Calculated properties

compound, symmetry, system, method, remark, result
TaP, I41md, "free-standing 1.14 nm thick (001) film, 8 atomic layers, unlike faces with the top one Ta-terminated, with 9 H atoms/nm² adsorbed in an ordered layer on the top face, 300 K, current along the less conductive in-plane <100> axis", PBEsol on rescaled r²SCAN geometries, not checked against measurements, ballistic conductance per unit width G/W 4.71 G₀/nm; specific ballistic conductance Gb/A 0.322 ×10¹⁵ S/m²; ballistic conductance per unit area relative to bulk 6.32; ratio of electrical conductivity to that of the bulk for a common constant relaxation time 3.56
transition state of the gas-phase abstraction Sc(Me-amd)3 + H → Sc(CH3NC(CH3)NCH2)(Me-amd)2 + H2, -, "doublet path; Me-amd: N,N'-dimethylacetamidinate", ωB97X-D3(BJ), -, abs(ν_imag) 844 cm-1; sum of Hirshfeld charges on the atoms of the first reactant 0.05 e; sum of atomic spin populations over the first reactant 0.46
diffusion of Pt along the (10-11)[1-210] symmetric tilt GB in hcp Ru, -, -, DFT-PBEsol, the same calculation in r2SCAN missed its lab check, "energy of substitutional Pt above the most favourable Pt configuration there 0.00 eV; relative energy of the substitutional Pt–vacancy pair on Ru sites, referenced to the most stable Pt state there 1.86 eV"
"hydroxylated hexagonal La2O3(0001), with 10.0 OH per nm²", -, "etch step HCl(g) → Cl (on 2 La) + H (on 1 OH) (HCl splitting its H-Cl bond, starting over La and O), 1.20 nm² supercell", r²SCAN+rVV10, "the surface has many forms, and lower ones may exist; the surface is metastable, as it has a lower form; charges from the smooth valence density", Bader charge summed over all atoms from the incoming gas in the adsorbed-product configuration -0.15 e
P vacancy near the Al2O3/In-terminated InP(001) interface, -, "2.0 Å into the InP from interface 1, the upper cation-terminated (001) face of InP against Al2O3, site bonded to 4 In", TASK, one site in one model; includes a wider rearrangement of the stack; not converged with the cell's size; a charge may be bound only by the small cell; the same calculation in HSE06 missed its lab check, "ε(0/-1) − E_VBM, InP 1.15 eV"
CdTe, "F-43m, No. 216", "strained along the (111) plane normal, no lateral cell relaxation", DFT (r2SCAN), -, d(Cd–Te) of the most stretched bond at tensile strain ε = 13.5% 3.186 Å; d(Cd–Te) of the most stretched bond at tensile strain ε = 15% 3.270 Å; d(Cd–Te) of the most stretched bond at tensile strain ε = 18% 3.477 Å
ScAl, "Pm-3m, No. 221", "isolated [111] wire in vacuum, 0.58 nm in diameter,, 8 atoms/cell, cell formula Al4Sc4", DFT (r2SCAN), "partly reconstructed from the ideal cut; magnetic here, unlike the bulk, perhaps spuriously", mean bond-length relaxation (d_relaxed − d_ideal)/d_ideal from the ideal cut -2.1 %; maximum transverse internuclear separation d_max in the wire 4.0 Å
zinc-blende GaP, -, "Cu(Ga) center, net magnetization 1 μB (q = -1), 0 μB (q = -2)", DFT (r2SCAN), -, configuration-coordinate difference ΔQ between the q = -1 and q = -2 equilibrium geometries 1.44 amu^½ Å; maximum ionic displacement between the -1 and -2 charge states 0.06 Å
monoclinic Ga2O3, -, "S(O)–Va(Ga), charge 0, spin 1/2, on the Ga site with 4 O at a mean 1.84 Å and the O site with 3 Ga at a mean 1.87 Å, about C1 symmetry, nucleus: O with 3 Ga at 1.83 to 1.99 Å, 3.14 Å from the atom with the most spin", hybrid DFT (HSE06), "a lower, rearranged state exists", principal component of A(¹⁷O) with the smallest absolute value -0.96 MHz; intermediate-magnitude principal value of the ¹⁷O hyperfine tensor -1.07 MHz; ¹⁷O HFC principal value Aii (greatest in magnitude) -12.4 MHz; core spin-polarisation contribution to A_iso(¹⁷O) 3.05 MHz
Cl/Rh(100) with 3.5 Cl atoms nm⁻² adsorbed on the originally clean surface, -, "removal of one surface atom as RhCl3(g), surface unit cell of 1.15 nm²", RPBE//r²SCAN+rVV10, not checked against measurements; an upper bound, "removal energy at the easiest site found, with any ligands taken from the surface 5.42 eV"
alpha-Al2O3, R-3c, "F on O's site, net spin 0 μB at charge +1 and 1 μB at charge 0", r²SCAN + one-dimensional multiphonon theory with HSE06 coupling, "one charge is never the lowest (negative U); one charge would lose its carrier to a band; from an extrapolated curve; other routes probably dominate; such values missed their lab check badly, and real capture can be far faster", "electron-capture cross section of the +1 charge state at 300 K, direct multiphonon process 1.9e-21 cm²"
ZrSiO4, I41/amd, Ni on Si's site, hybrid DFT (HSE06), this method missed its lab check on levels, full width at half maximum of the emission band at 300 K for hole capture at charge -2 0.71 eV
Si, "Fd-3m, No. 227", "gallium interstitial at the 30° Shockley partial, Burgers vector 1/6⟨112⟩, line along ⟨110⟩, glide plane (111), core structure: glide set, with its core atoms paired along the line, one defect per 15.4 Å of line", DFT (r2SCAN), not checked against measurements, "charge transition level ε(+1/0) at the dislocation core, relative to the bulk VBM 0.62 eV"
Al on Hf's site near the interface of amorphous HfO2 on amorphous InGaZn4O7, -, "1.0 Å into the amorphous HfO2 from interface 1, at a site bonded to 5 O", TASK, one site in one model; one charge is only metastable; the glass itself may hold the carrier; the same calculation in HSE06 missed its lab check, (0/-1) charge transition level above the VBM of amorphous InGaZn4O7 -0.01 eV
dissociation of adsorbed IrCl(CO)3 to adsorbed IrCl(CO)2 and CO on the Ir(111) surface with CH3 preadsorbed at a coverage of 5.8 nm⁻², -, 1.03 nm² surface supercell, harmonic transition-state theory on rev-vdW-DF2, "this method missed its lab check on clean surfaces' barriers; an adsorbed state may be short-lived; the saddle has no imaginary mode on a rigid slab; the layer rearranges into a higher form than its reference, and a lower one may exist; may be too fast, as any rise to the separated fragments isn't counted", log10 of the forward rate constant in s⁻¹ at 200 °C 9.5; log10 of the forward rate constant in s⁻¹ at 300 °C 10.1; log10 of the forward rate constant in s⁻¹ at 400 °C 10.5
"TS2 of the aqueous In(OH)2(H2O)-PH2 + H2O reaction (In–P cleavage, cluster model of InP)", -, "1 further explicit water, in pure water, hydrolysis; at this point: In-P breaks", ωB97M-V/SMD//B3LYP-D4, -, WBI of the In–P bond to the leaving group 0.20; leaving P atom charge (IAO) 0.11 e
otherwise clean InAs(110), -, "reaction CH3* → CH2* + H* (decomposition of an adsorbed fragment; the group's H moves to a surface As atom that is bonded to its site, and its C atom bonds to a surface In atom that is two bonds from its site) at two bonded surface atoms (In-CH3 and As-H), 1.57 nm² cell", r²SCAN+rVV10, this method missed its lab check on barriers, activation energy barrier (Ea) 3.31 eV; reverse reaction barrier 1.42 eV
non-crystalline Ga-Zn oxide of metal composition Ga:Zn = 2:1, -, "Ga atom (bonded to 4 O; 3.39 Å from the defect) at an O vacancy (charge +2; the missing O was bonded to 2 Ga and 1 Zn; nearest metals Ga at 2.0 Å, Ga at 2.3 Å, Zn at 2.5 Å, Ga at 3.1 Å and Ga at 3.4 Å)", LAK on r²SCAN geometries, such values missed their lab check; a learned potential made the glass; includes a lasting rearrangement of the glass, ⁷¹Ga quadrupolar coupling constant C_Q -16.7 MHz
RuO2, "P4_2/mnm, No. 136", "rutile type, tensile loading in the [100] direction, transverse and shear stresses relaxed", DFT (r2SCAN), "run without spin, though a magnetic state lies lower at the highest stress; past the first instability in r2SCAN", "minimum phonon frequency over q-points commensurate with a small supercell at a tensile strain of 17.5% (excluding acoustic modes at Γ, imaginary given as negative) -4.38 THz; minimum phonon frequency over q-points commensurate with a small supercell at a tensile strain of 20% (excluding acoustic modes at Γ, imaginary given as negative) -6.35 THz; minimum phonon frequency over q-points commensurate with a small supercell at a tensile strain of 22.5% (excluding acoustic modes at Γ, imaginary given as negative) -7.56 THz; minimum phonon frequency over q-points commensurate with a small supercell at a tensile strain of 25% (excluding acoustic modes at Γ, imaginary given as negative) -8.13 THz"
"SnSSe(S-Sn-Se)/PtSe2 on sliding AbC AbC → AbC BcA, SnSSe on top and its atoms listed from the bottom", -, "stacking written from the bottom layer up, anion sites capitalized, lattice mismatch fully accommodated by strain", r²SCAN+rVV10, not checked against measurements, a-axis lattice constant 3.711 Å; equibiaxial strain in the PtSe2 layer 0.63 %; ε_biax of the SnSSe (S-Sn-Se from the bottom) layer -0.69 %; magnitude of the electrostatic potential step across a lone SnSSe layer on this lattice 0.303 V; change in electrostatic potential difference across the slab (vacuum above minus vacuum below) -66.2 mV; 2D ferroelectric polarization (half the magnitude of the out-of-plane dipole change per area on switching) 0.293 pC/m
amorphous In-Ga-Zn oxide (In:Ga:Zn = 5:1:6), -, "O atom (bonded to 2 In and 2 Zn; 3.08 Å from the defect) at an O vacancy holding one H (charge +1; as H on metal; the missing O was bonded to 2 In and 2 Zn; nearest metals In at 1.8 Å, In at 2.1 Å, Zn at 2.4 Å, Zn at 2.7 Å and Zn at 2.9 Å)", LAK on r²SCAN geometries, such values missed their lab check; a learned potential made the glass; includes a lasting rearrangement of the glass, C_Q (e²qQ/h) of ¹⁷O -2.33 MHz
Ge on Ta's site in amorphous Ir45Ta55, -, mean over sites, DFT (r2SCAN), this method missed its lab check; a learned potential made the glass; some hops end in hardly any well; only 2 sites gave a value; sites were chosen for an easy hop of the host's atom, "ΔEa vs Ta self-diffusion, vacancy hop (barrier difference − binding) 0.15 eV"
"adsorption system of C2H6 on hydroxylated In2O3(111) (bixbyite), 3.4 bridging OH nm^-2", -, "non-dissociative adsorption, θ = 0.56 nm⁻²", HSE06-D3//r²SCAN+rVV10, not checked against measurements, "adsorption energy, negative when adsorption is favourable -0.41 eV"
reaction Mo(N(CH3)2)4(g) + 17/6 AlH3(N(CH3)3)(g) → Mo(s) + 17/6 AlH2(N(CH3)2)(g) + 17/6 N(CH3)3(g) + HN(CH3)2(g) + 3/4 H2(g) + 1/12 N2(g) + 1/3 CH4(g), -, -, ωB97M-V with measured sublimation enthalpies, this method missed its lab check, reaction enthalpy at 298 K -1.24 eV